Calculated properties

In₆AsSb₅ (P3m1), +2% (0001) biaxial strain by r²SCAN → lattice constant a 4.680 Å, lattice constant c 22.18 Å, density 5.418 g/cm³, mean distance to the nearest neighbour 2.806 Å, shortest distance from Sb to its first shell of neighbours 2.837 Å, longest distance from Sb to its first shell of neighbours 2.856 Å
NaLaNi₄Si₂ (P6̄m2) by PBEsol → lattice constant a 3.971 Å, lattice constant c 9.943 Å, density 5.538 g/cm³, mean distance to the nearest neighbour 2.454 Å
Mg3Zn5S8 (Pm) by r²SCAN → lattice constant a 6.727 Å, lattice constant b 3.876 Å, lattice constant c 12.68 Å, density 3.297 g/cm³, mean distance to the nearest neighbour 2.352 Å, β of the conventional cell 90.00 °
tellurium (Te) (C2/m), pressurized to 0.5 GPa by PBEsol → lattice constant a 7.483 Å, lattice constant b 4.316 Å, lattice constant c 5.699 Å, density 6.907 g/cm³, mean distance to the nearest neighbour 3.091 Å, shortest distance from Te to its first shell of neighbours 3.091 Å [measured: Te (hcp) at ambient pressure: density 6240 kg/m³]
RuNiSnSi (Pmn21), +2.4% biaxial strain in the (100) plane by PBE → lattice constant a 3.571 Å, lattice constant b 6.426 Å, lattice constant c 5.657 Å, density 7.843 g/cm³, mean distance to the nearest neighbour 2.417 Å, shortest distance from Ru to its first shell of neighbours 2.362 Å
Pb₄S₂SeTe (P2/m), -1.5% (001) biaxial strain by PBE → lattice constant a 7.479 Å, lattice constant b 4.319 Å, lattice constant c 7.690 Å, density 7.771 g/cm³, mean distance to the nearest neighbour 3.034 Å, shortest distance from Pb to its first shell of neighbours 2.981 Å
GeSi₃ (P6̄m2) by PBEsol → lattice constant a 3.871 Å, lattice constant c 12.79 Å, density 3.139 g/cm³, mean distance to the nearest neighbour 2.369 Å, shortest distance from Si to its first shell of neighbours 2.359 Å, longest distance from Si to its first shell of neighbours 2.418 Å
Pd3Ni3GeSi2 (P-6), at 16 GPa by PBEsol → lattice constant a 6.020 Å, lattice constant c 3.378 Å, density 9.775 g/cm³, mean distance to the nearest neighbour 2.319 Å, shortest distance from Ni to its first shell of neighbours 2.264 Å, longest distance from Ni to its first shell of neighbours 2.303 Å
Sb2Se3, sheet by PBE → lattice constant a 4.036 Å, lattice constant b 10.47 Å, mean distance to the nearest neighbour 2.699 Å, height between the outermost atoms 5.887 Å, shortest distance from Sb to its first shell of neighbours 2.611 Å, longest distance from Sb to its first shell of neighbours 3.095 Å
PtNiCu₃ (R3m), +2% (0001) biaxial strain by PBEsol → lattice constant a 2.662 Å, lattice constant c 30.39 Å, density 11.87 g/cm³, mean distance to the nearest neighbour 2.504 Å, shortest distance from Pt to its first shell of neighbours 2.616 Å, longest distance from Pt to its first shell of neighbours 2.662 Å
HfMoSe₄ (P3̄m1), -0.75% (0001) biaxial strain by PBE+D3(BJ) → lattice constant a 3.430 Å, lattice constant c 25.41 Å, density 7.572 g/cm³, mean distance to the nearest neighbour 2.597 Å, shortest distance from Mo to its first shell of neighbours 2.558 Å, longest distance from Mo to its first shell of neighbours 2.561 Å
HfZrSn2S8 (P3m1), +1.6% biaxial strain in the (0001) plane by PBE+D3(BJ) → lattice constant a 3.702 Å, lattice constant c 23.07 Å, density 4.632 g/cm³, mean distance to the nearest neighbour 2.578 Å, shortest distance from Hf to its first shell of neighbours 2.558 Å, longest distance from Hf to its first shell of neighbours 2.558 Å
SnCdSSe (Pm) by rev-vdW-DF2 → lattice constant a 4.139 Å, lattice constant b 4.113 Å, lattice constant c 11.38 Å, density 5.865 g/cm³, mean distance to the nearest neighbour 2.735 Å, β of the conventional cell 90.35 °
Ge₂SbAsTe₅ (P3m1), uniaxially strained by -1.6% along [11̄00] by rev-vdW-DF2 → lattice constant a 4.166 Å, lattice constant c 16.98 Å, density 6.314 g/cm³, mean distance to the nearest neighbour 2.901 Å, shortest distance from Sb to its first shell of neighbours 2.988 Å, longest distance from Sb to its first shell of neighbours 3.191 Å
CdZn4Se5 (R3m) by PBEsol → lattice constant a 4.041 Å, lattice constant c 49.84 Å, density 5.432 g/cm³, mean distance to the nearest neighbour 2.455 Å, shortest distance from Se to its first shell of neighbours 2.432 Å, longest distance from Se to its first shell of neighbours 2.620 Å
In₂GaAlP₄ (R3m), pressurized to 3 GPa by r²SCAN → lattice constant a 3.968 Å, lattice constant c 39.02 Å, density 4.216 g/cm³, mean distance to the nearest neighbour 2.396 Å, shortest distance from Al to its first shell of neighbours 2.342 Å, longest distance from Al to its first shell of neighbours 2.395 Å